compound  system  functional  remark  result
amorphous gallium zinc oxide with an atomic Ga:Zn ratio of 1:2  O atom (bonded to 1 Ga and 2 Zn; 3.77 Å from the defect) at an O vacancy holding one H (charge -1; as H on metal; the missing O was bonded to 1 Ga and 3 Zn; nearest metals Ga at 1.8 Å, Zn at 2.1 Å, Zn at 2.2 Å, Zn at 2.8 Å and Zn at 3.2 Å)  HSE06 on r²SCAN geometries  such values missed their lab check; a learned potential made the glass; metals trap two of the electrons, and in HSE06 such forms are almost never as stable as charge +1; the sign means little, as η is near 1  nuclear quadrupole coupling constant C_Q of ¹⁷O 4.85 MHz
amorphous gallium zinc oxide with an atomic Ga:Zn ratio of 2:1  O atom (bonded to 1 Ga and 2 Zn at 1.80 to 1.97 Å), pristine, quenched model 7  LAK on r²SCAN geometries  such values missed their lab check; a learned potential made the glass  nuclear quadrupole coupling constant C_Q of ¹⁷O 3.99 MHz
amorphous In-Ga-Zn-O (In:Ga:Zn = 2:3:1)  O atom (bonded to 2 In and 2 Ga; 3.08 Å from the defect) at an O vacancy holding one H (charge +1; as H on metal; the missing O was bonded to 2 In and 2 Ga; nearest metals In at 2.1 Å, Ga at 2.2 Å, Ga at 2.4 Å, In at 2.5 Å and Zn at 2.9 Å)  LAK on r²SCAN geometries  such values missed their lab check; a learned potential made the glass  nuclear quadrupole coupling constant C_Q of ¹⁷O 3.17 MHz
amorphous In-Ga-Zn-O (In:Ga:Zn = 1:3:6)  O atom (bonded to 1 Ga and 2 Zn; 2.72 Å from the defect) at interstitial H (charge -1; as H on metal; nearest metals Zn at 1.6 Å, Zn at 1.8 Å, Ga at 2.5 Å, Zn at 3.1 Å and Zn at 3.3 Å)  HSE06 on r²SCAN geometries  such values missed their lab check; a learned potential made the glass; usually not the lowest form at this charge  nuclear quadrupole coupling constant C_Q of ¹⁷O 5.47 MHz
amorphous gallium zinc oxide with an atomic Ga:Zn ratio of 1:1  O atom (bonded to 2 Ga and 1 Zn; to 2 Ga and 2 Zn without the defect; 3.00 Å from the defect) at interstitial H (charge +1; as a hydroxyl; nearest metals Ga at 2.4 Å, Zn at 2.6 Å, Zn at 2.9 Å, Ga at 3.2 Å and Zn at 3.2 Å)  r2SCAN  such values missed their lab check; a learned potential made the glass; includes a lasting rearrangement of the glass  nuclear quadrupole coupling constant C_Q of ¹⁷O 5.21 MHz; electric-field-gradient (EFG) asymmetry η 0.57
amorphous indium gallium oxide with an atomic In:Ga ratio of 1:2  O atom (bonded to 2 In and 1 Ga; 3.24 Å from the defect) at interstitial H (charge -1; as H on metal; nearest metals In at 1.8 Å, In at 2.0 Å, Ga at 2.7 Å, Ga at 2.9 Å and Ga at 3.0 Å)  HSE06 on r²SCAN geometries  such values missed their lab check; a learned potential made the glass; usually not the lowest form at this charge; the sign means little, as η is near 1  nuclear quadrupole coupling constant C_Q of ¹⁷O 4.47 MHz
amorphous In-Ga-Zn-O (In:Ga:Zn = 2:1:3)  O atom (bonded to 4 Zn; 3.62 Å from the defect) at interstitial H (charge -1; as a hydroxyl; nearest metals Zn at 2.1 Å, Zn at 2.3 Å, Zn at 2.4 Å, In at 2.5 Å and In at 2.7 Å)  LAK on r²SCAN geometries  such values missed their lab check; a learned potential made the glass; the structure isn't a minimum in HSE06; metals trap two of the electrons, and in HSE06 such forms are almost never as stable as charge +1; includes a lasting rearrangement of the glass  nuclear quadrupole coupling constant C_Q of ¹⁷O 2.84 MHz
amorphous In-Ga-Zn-O (In:Ga:Zn = 10:1:1)  O atom (bonded to 3 In at 2.07 to 2.09 Å), pristine, quenched model 6  LAK on r²SCAN geometries  such values missed their lab check; a learned potential made the glass  nuclear quadrupole coupling constant C_Q of ¹⁷O 4.36 MHz
amorphous gallium zinc oxide with an atomic Ga:Zn ratio of 5:1  O atom (bonded to 3 Ga and 1 Zn at 1.81 to 2.31 Å), pristine, quenched model 4  LAK on r²SCAN geometries  such values missed their lab check; a learned potential made the glass  nuclear quadrupole coupling constant C_Q of ¹⁷O -3.36 MHz
amorphous indium gallium oxide with an atomic In:Ga ratio of 1:5  O atom (bonded to 1 In and 2 Ga; 3.91 Å from the defect) at interstitial H (charge -1; as H on metal; nearest metals Ga at 1.5 Å, In at 2.3 Å, Ga at 2.3 Å, Ga at 3.5 Å and Ga at 3.5 Å)  HSE06 on r²SCAN geometries  such values missed their lab check; a learned potential made the glass; usually not the lowest form at this charge; includes a lasting rearrangement of the glass; the sign means little, as η is near 1  nuclear quadrupole coupling constant C_Q of ¹⁷O 4.62 MHz
amorphous In-Ga-Zn oxide (In:Ga:Zn = 1:4:1)  O atom (bonded to 1 In, 1 Ga and 1 Zn; 3.38 Å from the defect) at an O vacancy with one H 2.6 Å away (charge -1; as H on metal; the missing O was bonded to 1 In and 2 Ga; the metals nearest to the vacant site are Ga at 1.4 Å, In at 1.9 Å, Ga at 2.1 Å, Zn at 3.1 Å and Ga at 3.4 Å)  HSE06 on r²SCAN geometries  such values missed their lab check; a learned potential made the glass; metals trap two of the electrons, and in HSE06 such forms are almost never as stable as charge +1; the sign means little, as η is near 1  nuclear quadrupole coupling constant C_Q of ¹⁷O 5.47 MHz
amorphous In-Ga oxide (In:Ga = 2:1)  O atom (bonded to 2 In and 2 Ga at 1.89 to 2.42 Å), defect-free, quenched sample 8  r²SCAN with semicore states  such values missed their lab check; a learned potential made the glass  nuclear quadrupole coupling constant C_Q of ¹⁷O 2.42 MHz
amorphous gallium zinc oxide with an atomic Ga:Zn ratio of 1:5  O atom (bonded to 4 Zn; 2.54 Å from the defect) at interstitial H (charge +1; as a hydroxyl; nearest metals Zn at 2.4 Å, Zn at 2.4 Å, Zn at 2.5 Å, Zn at 2.5 Å and Zn at 2.7 Å)  LAK on r²SCAN geometries  such values missed their lab check; a learned potential made the glass  nuclear quadrupole coupling constant C_Q of ¹⁷O -2.05 MHz